Within DFT-r2SCAN, La2YCo (Pnma) is found to have a crystallographic density Dx of 6.11 g cm⁻³, an energy relative to the most stable decomposition products of 68 meV/atom, a cohesive energy of 4.17 eV per atom and a N(EF) of 0.95 per eV per atom.